First-principles data

When Pd₅AgS (palladium silver sulfide) (#123) is calculated with GGA-PBEsol (remark: without LO-TO splitting), the highest optical phonon frequency at Γ is 281 1/cm.
When Ba2ZnTe2F2 (P-4m2) is calculated with GGA-PBEsol, the θ_D from the mean sound velocity is 226.4 K.
We ran PET-OMat-S (machine-learned potential) on YCuRh₂C (yttrium copper rhodium carbide) (#123) and found that its elastic tensor component C44 is 15.01 GPa, its isotropic Poisson ratio (VRH) is 0.417, its polycrystalline longitudinal sound velocity is 4.896 km/s, its polycrystalline shear wave velocity is 1.848 km/s and its θ_D from the mean sound velocity is 256.6 K.
We ran GGA-PBEsol on KSrRhH₆ (potassium strontium rhodium hydride) (#216) ((110) plane strained biaxially by +1%) and found that its atomic volume is 12.7 Å^3/atom.
When Cd₂ZnSe₃ (cadmium zinc selenide) (#9) is calculated with GGA-PBEsol, the atomic volume is 26.0 Å^3/atom.
We ran r²SCAN+D3(BJ) on AlB2N3 (P-4m2) (+0.5% biaxial strain in the (001) plane) and found that its ΔE vs. the undeformed cell is 0.617 meV atom⁻¹ and its average in-plane stress (σ_xx + σ_yy)/2 (tensile > 0) is 3.237 GPa.
We ran DFT-LDA on RbLiO (rubidium lithium oxide) (#129) (remark: doubtful: it relaxed to a cell whose proportions differ from the given one's by over 8%) and found that its reciprocal of the direction-averaged inverse hole effective mass is 1.338 m_e.
We ran r²SCAN on intermetallic Zr₄InGa (#97) and found that its phonon-induced electrical resistivity parallel to the basal plane at 300 K is 57.60 μΩ-cm, its c-axis electron-phonon resistivity at 300 K is 27.86 μΩ-cm, its EPC constant λ is 0.516 and its electronic mean free path ℓ at 300 K is 3.490 nm.
When HfAgCu4 (F-43m) is calculated with GGA-PBEsol, the incompressibility is 163 GPa.
When Hf2ScN (P63/mmc) (+1.2% uniaxial strain along [11-20]) is calculated with r²SCAN, the unit cell dimension c is 15.64 Å, the density ρ is 9.707 g/cc, the average nearest-neighbor distance is 2.495 Å, the minimum first-shell coordination distance d_min of Sc is 3.226 Å, the maximum first-shell bond length around scandium is 3.267 Å and the mean transverse strain ε_trans is -0.262 %.
When Sn₃Pt₂S₈Se₂ (#156) (uniaxial strain ∥ [11-20]: -1.5%) is calculated with r²SCAN+D3(BJ), the a-axis lattice constant is 3.640 Å, the unit cell dimension c is 28.68 Å, the density ρ is 5.913 g/cc, the average nearest-neighbor distance is 2.506 Å, the minimum first-shell coordination distance d_min of Pt is 2.401 Å and the maximum first-shell bond length around platinum is 2.487 Å.
When Sr₄Te₃ (strontium telluride) (#166) (uniaxial strain ∥ [11-20]: +1%) is calculated with PET-MAD-S 1.6 (machine-learned potential), the frequency of the lowest Γ-point optical mode (negative values denote imaginary frequencies) is 36.41 1/cm.
When Li₃TaS₄ (lithium tantalum sulfide) (#215) is calculated with GGA-PBEsol, the a-axis lattice constant is 6.021 Å, the density ρ is 2.511 g/cc and the average nearest-neighbor distance is 2.360 Å.
We ran rev-vdW-DF2 on ZrCuAl (P-6m2) and found that its ΔH_f is -0.40 eV per atom.
When intermetallic HfNbMo₆ (#123) is calculated with PET-OMat-S (machine-learned potential), the frequency of the lowest Γ-point optical mode (negative values denote imaginary frequencies) is 120.4 1/cm.
When intermetallic BaCaZnBi₂ (#36) is calculated with DFT-LDA (remark: doubtful: the gap is so narrow that the bands may be crossed or inverted), the computed bandgap energy is 0.02 eV.
When K₂ThI₆ (potassium thorium iodide) (#162) is calculated with rVV10, the elastic tensor component C33 is 17.32 GPa, the elastic tensor component C44 is 3.32 GPa and the isotropic Poisson ratio (VRH) is 0.339.
When BeCd₂ZnTe₄ (beryllium cadmium zinc telluride) (#160) is calculated with GGA-PBEsol (remark: doubtful), the orientationally averaged electronic relative permittivity ε_r,∞ is 8.633 and the static refractive index n(0) averaged over directions is 2.938.
When Ba₂PdO₄ (barium palladium oxide) (#65) is calculated with MACE-MPA-0 (machine-learned potential), the Voigt–Reuss–Hill shear modulus is 32.21 GPa, the Young's modulus E in the Hill approximation is 83.72 GPa, the isotropic Poisson ratio (VRH) is 0.299, the polycrystalline longitudinal sound velocity is 4.643 km/s, the polycrystalline shear wave velocity is 2.484 km/s and the θ_D from the mean sound velocity is 303.2 K.
We ran HISS+SOC on Nb₂WB₆ (niobium tungsten boride) (#166) and found that its computed bandgap energy is 0.00 eV.
When TiWRu4Al2 (P4/mmm) is calculated with HSE, the computed bandgap energy is 0.00 eV.
We ran MACE-MPA-0+D3(BJ) (machine-learned potential) on lanthanum orthoantimonate (LaSbO₄) (#15) and found that its atomic volume is 14.0 Å^3/atom.
When intermetallic CaPdAl₆ (#123) is calculated with MACE-MPA-0 (machine-learned potential) (remark: without LO-TO splitting), the highest optical phonon frequency at Γ is 364 1/cm.
When Ga₂ZnGeO₆ (#146) is calculated with SevenNet-0 (machine-learned potential), the atomic volume is 10.2 Å^3/atom.